Calculated properties

When C12H32N2S9 (C2, #5) is calculated with HSE03 (remark: doubtful), the electron effective mass is 5.06 electron masses. We ran SCAN+rVV10 on In2Al2As3Sb (Fmm2, #42) and found that its electron effective mass is 0.07 electron masses. We ran DFT (PBEsol) on PbZrO3 (R-3, #148) ([0001] axis strained by +1.5%, remaining dimensions unchanged) (remark: doubtful: it relaxed to a cell whose proportions differ from the given one's by over 8%) and found that its electron effective mass is 0.98 electron masses. We ran hybrid DFT (HSE06) on NaCa2BiO5 (Immm, #71) and found that its electron effective mass is 0.51 electron masses. We ran DFT (PBEsol) on CdHgZn3S5 (R3m, #160) and found that its electron effective mass is 0.11 electron masses. When Ca2AuO2Cl (R-3m) is calculated with DFT (PBEsol), the electron effective mass is 0.54 electron masses. We ran rSCAN on Y2MnS4 (Fd-3m, #227) (under uniaxial strain of +2% in the [001] direction) and found that its electron effective mass is 0.29 electron masses. When InGaSc5Sb7 (R3m, #160) is calculated with DFT (PBEsol) (remark: doubtful: the gap is so narrow that the bands may be inverted), the electron effective mass is 0.07 electron masses. When Cs2GeCl5Br (I4mm) (+3% uniaxial strain along [001], other dimensions held) is calculated with DFT (PBEsol), the electron effective mass is 0.58 electron masses. When B2 SrS (under 4.5 GPa) is calculated with DFT (r2SCAN), the electron effective mass is 0.35 electron masses. We ran SG4 on SrGaAlSe4 (P4/nbm) and found that its electron effective mass is 0.30 electron masses. When Mg2TaN3 (C2/m, #12) is calculated with DFT (PBEsol), the electron effective mass is 0.38 electron masses. When cubic perovskite AgNiF3 is calculated with hybrid DFT (HSE06), the electron effective mass is 0.48 electron masses. We ran BLYP+D3 on C10H12O8 (P-1, #2) (under 1.5 GPa) (remark: doubtful) and found that its electron effective mass is 5.19 electron masses. We ran AK13 on rhombohedral BN (+4.5% [1-100]/[11-20] shear strain) and found that its electron effective mass is 0.63 electron masses. We ran DFT (r2SCAN) on CdTiSeO6 (P-31c, #163) and found that its electron effective mass is 0.59 electron masses. We ran DFT (r2SCAN) on CdGa2S2Se2 (P1, #1) and found that its electron effective mass is 0.20 electron masses. When N2O (Pnma, #62) (+2.25% [001]/[100] shear strain) is calculated with rev-vdW-DF2 (remark: doubtful: the differences between the cells may be largely numerical noise or rounding), the electron effective mass is 1.87 electron masses. When CaGa4O7 (C2/c, #15) ([010] axis strained by +1.5%, remaining dimensions unchanged) is calculated with DFT (PBEsol), the electron effective mass is 0.35 electron masses. When Ag2InBS4 (I-4, #82) is calculated with DFT (r2SCAN), the electron effective mass is 0.20 electron masses. When CH3F (P2_1/c, #14) is calculated with DFT-LDA, the electron effective mass is 1.14 electron masses. We ran DFT (PBEsol) on TlAuSe (Cmcm, #63) and found that its electron effective mass is 0.21 electron masses. When Cs3KRb2O6 (Imm2, #44) is calculated with DFT (PBEsol), the electron effective mass is 0.60 electron masses. When BaNa2GeSSe3 (Cm) (+1% biaxial strain in the (001) plane) is calculated with DFT (PBEsol), the electron effective mass is 0.46 electron masses. When Sn3Br4I2 (P-3m1, #164) is calculated with rev-vdW-DF2, the electron effective mass is 0.49 electron masses. When C28H30O2S2 (P-1, #2) (under 2 GPa) is calculated with rVV10, the electron effective mass is 1.34 electron masses. Measurements on unstrained InS (orthorhombic, Pnnm) find an electron mass of 0.4 m_e. We ran DFT (r2SCAN) on InS (Pnnm, #58) (under uniaxial strain of +1.5% in the [100] direction) and found that its electron effective mass is 0.39 electron masses. We ran r2SCAN-L on Li4OBr2 (I4/mmm, #139) (-1% equibiaxial strain in (110)) and found that its electron effective mass is 0.46 electron masses. We ran WC on Al5PAs2Sb2 (I-4m2, #119) (with the lattice vectors of Ga5PAs2Sb2) and found that its electron effective mass is 0.19 electron masses. When In4Ga2Se5S (P3m1, #156) (under 2 GPa) is calculated with MS-B86bl, the electron effective mass is 0.12 electron masses. When ZnGeO3 (R-3c, #167) is calculated with hybrid DFT (HSE06), the electron effective mass is 0.26 electron masses. We ran MVS on Ga3BP4 (I-42m, #121) (under 6 GPa) and found that its electron effective mass is 0.36 electron masses.